Simulation summary

r2SCAN+SOC run on rhombohedral WTaAgO6 [R3], holes in the valence band finished: Seebeck coefficient at 900 K (doping 1e+18 per cm³) = 838 μV/K, Seebeck coefficient at 900 K (doping 1e+19 per cm³) = 640 μV/K, Seebeck coefficient at 900 K (doping 1e+20 per cm³) = 441 μV/K, Seebeck coefficient at 900 K (doping 1e+21 per cm³) = 242 μV/K
HSE06+SOC run on rhombohedral ZnMg2TeO6 [R3], holes in the valence band finished: Seebeck coefficient at 900 K (doping 1e+18 per cm³) = 868 μV/K, Seebeck coefficient at 900 K (doping 1e+19 per cm³) = 669 μV/K, Seebeck coefficient at 900 K (doping 1e+20 per cm³) = 471 μV/K, Seebeck coefficient at 900 K (doping 1e+21 per cm³) = 272 μV/K
r2SCAN+SOC run on orthorhombic AuLaSrO3 [Cmcm], holes in the valence band finished: Seebeck coefficient at 900 K (doping 1e+18 per cm³) = 796 μV/K, Seebeck coefficient at 900 K (doping 1e+19 per cm³) = 597 μV/K, Seebeck coefficient at 900 K (doping 1e+20 per cm³) = 399 μV/K, Seebeck coefficient at 900 K (doping 1e+21 per cm³) = 204 μV/K
HSE06+SOC run on chalcopyrite magnesium silicon phosphide, conduction-band electrons finished: Seebeck coefficient at 900 K (doping 1e+18 per cm³) = -513 μV/K, Seebeck coefficient at 900 K (doping 1e+19 per cm³) = -318 μV/K, Seebeck coefficient at 900 K (doping 1e+20 per cm³) = -155 μV/K
HSE06+SOC run on trigonal Ga2Mg2S5 [P-3m1], conduction-band electrons finished: Seebeck coefficient at 900 K (doping 1e+18 per cm³) = -477 μV/K, Seebeck coefficient at 900 K (doping 1e+19 per cm³) = -285 μV/K, Seebeck coefficient at 900 K (doping 1e+20 per cm³) = -137 μV/K
HSE06+SOC run on orthorhombic CuMgP [Pnma], holes in the valence band finished: Seebeck coefficient at 900 K (doping 1e+18 per cm³) = 33 μV/K, Seebeck coefficient at 900 K (doping 1e+19 per cm³) = 320 μV/K, Seebeck coefficient at 900 K (doping 1e+20 per cm³) = 233 μV/K, Seebeck coefficient at 900 K (doping 1e+21 per cm³) = 85 μV/K
HSE06+SOC run on cubic hafnium oxide [Fm-3m], holes in the valence band finished: Seebeck coefficient at 900 K (doping 1e+18 per cm³) = 769 μV/K, Seebeck coefficient at 900 K (doping 1e+19 per cm³) = 571 μV/K, Seebeck coefficient at 900 K (doping 1e+20 per cm³) = 374 μV/K, Seebeck coefficient at 900 K (doping 1e+21 per cm³) = 187 μV/K
HSE06+SOC run on tetragonal Au2BaS2 [I4_1/amd], holes in the valence band finished: Seebeck coefficient at 900 K (doping 1e+18 per cm³) = 706 μV/K, Seebeck coefficient at 900 K (doping 1e+19 per cm³) = 508 μV/K, Seebeck coefficient at 900 K (doping 1e+20 per cm³) = 312 μV/K, Seebeck coefficient at 900 K (doping 1e+21 per cm³) = 130 μV/K
HSE06+SOC run on orthorhombic ScZnAg2F7 [Imm2], holes in the valence band (remark: The holes are so heavy that they may hop rather than move in bands, which the calculation assumes) finished: Seebeck coefficient at 900 K (doping 1e+18 per cm³) = 824 μV/K, Seebeck coefficient at 900 K (doping 1e+19 per cm³) = 625 μV/K, Seebeck coefficient at 900 K (doping 1e+20 per cm³) = 426 μV/K, Seebeck coefficient at 900 K (doping 1e+21 per cm³) = 224 μV/K
HSE06+SOC run on ordered inverse spinel magnesium orthostannate [P4_122], conduction-band electrons finished: Seebeck coefficient at 900 K (doping 1e+18 per cm³) = -500 μV/K, Seebeck coefficient at 900 K (doping 1e+19 per cm³) = -305 μV/K, Seebeck coefficient at 900 K (doping 1e+20 per cm³) = -130 μV/K
HSE06+SOC run on rhombohedral CdHgS2 [R3m], holes in the valence band finished: Seebeck coefficient at 900 K (doping 1e+18 per cm³) = 706 μV/K, Seebeck coefficient at 900 K (doping 1e+19 per cm³) = 519 μV/K, Seebeck coefficient at 900 K (doping 1e+20 per cm³) = 323 μV/K, Seebeck coefficient at 900 K (doping 1e+21 per cm³) = 144 μV/K
r2SCAN+SOC run on orthorhombic ZnBa2Sb2 [Ibam], holes in the valence band (remark: The undoped crystal's own electrons and holes change the coefficient by 10 μV/K or more up to 10¹⁹ per cm³ at 600 K and up to 10¹⁹ at 900 K, and the second set's often at heavier doping and lower temperature too. Those values hang on the gap, and on giving electrons and holes the same relaxation time. r2SCAN usually makes a gap too narrow. HSE06 gives these bands a gap of 0.58 eV) finished: Seebeck coefficient at 900 K (doping 1e+18 per cm³) = 58 μV/K, Seebeck coefficient at 900 K (doping 1e+19 per cm³) = 175 μV/K, Seebeck coefficient at 900 K (doping 1e+20 per cm³) = 242 μV/K, Seebeck coefficient at 900 K (doping 1e+21 per cm³) = 101 μV/K